Ba2TiTaS6 (R-3m); HSE06; calculated energy band gap 0.55 eV